r²SCAN predicts that the point defect Ti_In in alpha-copper indium diselenide (10% Ti) (remark: doubtful) has a net spin moment of the cell of 0.957 μB.

PBEsol gives the point defect Sn_As (next to 4 Al) in rhombohedral InGa2Al2As5 (R3m) (1 in 20) (remark: doubtful: the moment doesn't fit the electron count, so bands are partly filled on this k-mesh) a net spin moment of the cell of 0.506 μB and a largest spin moment on one atom of 0.055 μB.

PBE gives the point defect Pb_Bi (site 2 of 2) in rhombohedral Bi2FeAlO6 (R3) (1 in 6) (remark: doubtful) a net spin moment of the cell of 12 μB.

PBEsol predicts that the neutral point defect Sc_Sb in half-Heusler ScPtSb (24-atom cell) has a net spin moment of the cell of 1.992 μB and a largest spin moment on one atom of 0.233 μB.